First-principles data

r2SCAN gives LiBa2Mg2Ga5N8 in #10 a ΔE_f of -0.72 eV per atom. r2SCAN+rVV10 predicts that Y2S3 in Pnma has a ΔE_f of -2.42 eV per atom. Measurements on Y2S3 (P21/m) find a formation enthalpy of -1180 kJ/mol, or -2.446 eV/atom (298 K). r2SCAN gives K2GeH3 in #156 a ΔE_f of -0.10 eV per atom. r2SCAN+rVV10 predicts that the lithium magnesium telluride Li7MgTe2 in #160 has a ΔE_f of -0.59 eV per atom. r2SCAN gives FeZn3 in R-3m a ΔE_f of 0.01 eV per atom. r2SCAN gives Mg2NTe in #194 a ΔE_f of -0.73 eV per atom. r2SCAN+rVV10 gives the strontium cadmium antimonide SrCd2Sb2 in #164 a ΔE_f of -0.64 eV per atom. r2SCAN predicts that the zirconium sulfide Zr3S4 in #221 has a ΔE_f of -1.72 eV per atom. r2SCAN predicts that ordered Sc0.5Al0.5N in #156 has a ΔE_f of -1.69 eV per atom. r2SCAN+rVV10 predicts that C35H4 in #2 has a ΔE_f of 0.00 eV per atom. r2SCANh gives stannic selenide in #122 a ΔE_f of -0.40 eV per atom. Measurements on SnSe2 (P-3m1) find a formation enthalpy of -124.7 kJ/mol (298 K). r2SCAN predicts that the calcium magnesium phosphide CaMg2P2 in #164 has a ΔE_f of -1.15 eV per atom. HSE06 gives molybdenum dinitride in #187 a ΔE_f of -0.29 eV per atom. HSE06 predicts that Tl2TaNbO6 in Imma has a ΔE_f of -2.23 eV per atom. r2SCAN gives intermetallic Zr2RhIr3Zn2 in #224 a ΔE_f of -0.77 eV per atom. r2SCAN gives intermetallic Fe4Al3 in #139 a ΔE_f of -0.20 eV per atom. r2SCAN+U gives the magnesium titanium tantalum oxide Mg2TiTaO6 in #1 a ΔE_f of -3.15 eV per atom. r2SCANh gives the silver mercury bromide AgHg4Br5 in #44 a ΔE_f of -0.48 eV per atom. r2SCAN gives intermetallic ZnGaAl in #156 a ΔE_f of 0.08 eV per atom. r2SCAN gives the barium lutetium zinc oxide BaLu2ZnO5 in #62 a ΔE_f of -3.14 eV per atom. r2SCAN predicts that Al15BN16 in #156 has a ΔE_f of -1.55 eV per atom. r2SCAN predicts that Li3Cd in Pm-3m has a ΔE_f of -0.15 eV per atom. r2SCAN+rVV10 gives intermetallic InSnBi in #160 a ΔE_f of 0.05 eV per atom. r2SCAN predicts that dipalladium silicide in #189 has a ΔE_f of -0.68 eV per atom. Measurements on it find a formation enthalpy of -240.2 kJ/mol. r2SCAN+U predicts that AlV3O6F2 in #12 has a ΔE_f of -2.85 eV per atom. r2SCANh gives Cs2Hf3Ge3WO16 in #8 a ΔE_f of -2.64 eV per atom. HSE06 gives the sodium zinc indium telluride NaZn2InTe4 in #121 a ΔE_f of -0.63 eV per atom. r2SCAN gives RbCu2TaTe4 in Pma2 a ΔE_f of -0.55 eV per atom. r2SCAN predicts that the sodium gallium telluride NaGaTe2 in #36 has a ΔE_f of -0.69 eV per atom. r2SCAN gives magnesium silicofluoride in #148 a ΔE_f of -3.61 eV per atom. r2SCAN predicts that the sodium tungsten nitride NaW2N3 in #194 has a ΔE_f of -0.67 eV per atom. r2SCAN predicts that intermetallic NaCa3Y4Ir16 in #215 has a ΔE_f of -0.65 eV per atom.